Calculations on Be1 Hg3 S3 Te1 (Amm2) with r2SCAN50 (remark: doubtful: it includes the strain energy of another functional's geometry) yield a mixing energy relative to BeHg3Te4 and BeHg3S4 in the Amm2 structure of -12.51 meV per atom.
With mBEEF, we obtain for Be1 Hg3 S1 Te3 (Pm) a mixing energy relative to BeHg3Te4 and BeHg3S4 in the Amm2 structure of 21.96 meV per atom.